Computed values

compound; space group; theory; result
CoI2·2H2O; P-1; r2SCAN+U+rVV10; distance to the next valence band of its spin 0.51 eV
Cl2Cu3O2; P-1; r2SCAN+rVV10; distance to the next valence band of its spin 0.18 eV
Li2VOF4; Cc; r2SCAN+U; "distance to the next valence band of its spin 0.00 eV; distance to the valence top of the other spin 2.33 eV"
KTi2F7; P2/m; r2SCAN+U; distance to the next valence band of its spin 0.09 eV